First-principles data

## MgZn₃Hg₂TeSSe₄ (Cm, #8), 1/1 SL
HSE results
volume per atom: 26.0 Å3/atom

## PdPtZn₂O₄ (R3̄m, #166), 1/1 SL
MACE-MPA-0 (machine-learned potential) results
volume per atom: 12.1 Å3/atom

## GePoTe (P2₁/m, #11)
rev-vdW-DF2 results
volume per atom: 30.0 Å3/atom

## Ta₂WFe (P4/mmm, #123)
DFT-LDA results
volume per atom: 14.9 Å3/atom